amorphous SiO2 with 4.1 OH per nm², band of the antisymmetric N-C stretch of CH2 bonded to C and N (mixed with the rock of CH3 bonded to C; rock of CH2 bonded to C and N; one mode per cell) at the reacting site after the step O-H* + SiMe3(NEt2) → O-SiMe2(NEt2)* + CH4, 1.5 nm² cell / rev-vdW-DF2 (remark: such values missed their lab check in r2SCAN+rVV10; one small patch, and a learned potential made the glass; the product may have lower forms) / wave number (harmonic) 1133 cm^-1